HSE06-D3(BJ)//r2SCAN+rVV10 gives a neutral C atom on N's site in GaN(0001)-(2×2):H with N adatoms (lateral cell area of 1.05 nm²) (remark: r2SCAN+rVV10 missed its lab check; the polar slab has an unscreened field) a segregation energy from the sixth atomic layer to the second atomic layer, negative if favourable of -0.84 eV and an E_seg(6→4), negative = favourable of -0.06 eV.